{"compound": "C14 TiCr2", "system": "Pd_{Cr} defect (6-fold site), 1-in-24 replacement", "method": "GGA-PBEsol", "DOS within ~0.4 eV of EF [states/eV per atom]": 0.832}
{"compound": "triclinic Ga6Al2P7Sb", "space_group": "#1", "system": "neutral Ga_{P} defect (site 7 of 7), simulation box of 32 atoms", "method": "revTPSS", "theoretical largest spacing between adjacent energy levels near the Fermi level [eV]": 0.467, "theoretical E_gap (HOMO-LUMO) [eV]": 0.000}
{"compound": "Y7PbN8", "space_group": "P4/mmm", "system": "far pair", "method": "LDA", "remark": "doubtful: it includes the strain energy of another functional's geometry", "pair binding energy (negative = bound) [eV]": -0.280}
{"compound": "tetragonal Ti4RuAg", "space_group": "#123", "system": "(110) face, 8.5 Å thick", "method": "HSE", "workfunction [eV]": 4.08}
{"compound": "orthorhombic WMoTe4", "space_group": "#31", "system": "2D sheet, 2-layer stack", "method": "r2SCAN+D3(BJ)", "energy of cleavage [J/m²]": 0.43}
{"compound": "trigonal Sc3InAl2N6", "space_group": "#164", "system": "neutral In_{Al} defect, simulation box of 48 atoms", "method": "HSE", "theoretical largest spacing between adjacent energy levels near the Fermi level [eV]": 2.410, "theoretical E_gap (HOMO-LUMO) [eV]": 2.410}
{"compound": "Fe2CoNi4", "space_group": "I4/mmm", "system": "(110) surface, 7.0 Å film", "method": "r²SCAN", "surface formation energy [J/m²]": 2.47}
{"compound": "tetragonal Ir (iridium)", "space_group": "#139", "system": "Nb_{Ir} defect, 1-in-36 replacement", "method": "PET-OMat-S (machine-learned potential)", "energy of substitution [eV]": -1.84}
{"compound": "LaFeSi3", "space_group": "I4mm", "system": "(100) surface, 4.1 Å film", "method": "GGA-PBEsol", "surface formation energy [J/m²]": 1.55}
{"compound": "rhombohedral Pt5Cu3", "space_group": "#166", "method": "HSE", "C33 [GPa]": 347.8, "C44 [GPa]": 59.01, "polycrystalline Poisson's ratio ν (Hill average)": 0.332}
{"compound": "beta-indium monoselenide", "system": "Nb_{Se} defect, 1-in-16 replacement", "method": "rVV10", "total magnetic moment per cell [Bohr magnetons]": 0.946, "maximum site-projected spin moment [Bohr magnetons]": 0.526}
{"compound": "Ge4SiC", "space_group": "I-4m2", "system": "Sb substituting for Ge (next to 2 C and 2 Ge), 1 in 20", "method": "r2SCAN+D3(BJ)", "DOS within ~0.4 eV of EF [states/eV per atom]": 0.121}
{"compound": "cubic Hf3VN4", "space_group": "#221", "method": "HSE", "remark": "not the ground state", "DOS within ~0.4 eV of EF [states/eV per atom]": 0.153, "spin polarization P close to the Fermi level [%]": -9.44, "maximum site-projected spin moment [Bohr magnetons]": 2.036}
{"compound": "Ru4RhAl5", "space_group": "P4/m", "method": "HISS", "theoretical band gap [eV]": 0.00}
{"compound": "hexagonal ZrCo6Si6", "space_group": "#191", "method": "LAK", "remark": "doubtful: the average over energy may be far from the value at the Fermi level itself, and can even change the other way", "DOS within ~0.4 eV of EF [states/eV per atom]": 0.491}
{"compound": "triclinic Ga2PAs", "space_group": "#1", "system": "Ge_{Ga} defect (site 3 of 4), biaxially strained by +2% in the (010) plane ({110} in cubic notation), substituted fraction 1/16", "method": "PBEsol+D3", "remark": "doubtful: it includes the strain energy of another functional's geometry", "energy of substitution [eV]": 1.31}